Simulation summary

With r2SCAN, we obtain for the (B_Ga + V_N) complex in wurtzite GaN [#186] (q = +3, point group Cs) an average distance between the defect B atom and 3 neighboring N atoms of 1.524 angstrom and a net μ_spin of 0 μ_B.